Simulation summary

1. AuC6 in P6/mmm: DFT-PBEsol (remark: doubtful) lattice constant c 5.427 Å